First-principles data

W3MoS8 (Imm2), at 2 GPa by GFN1-xTB (tight binding) -> directionally averaged hole effective mass (harmonic mean) 0.685 mₑ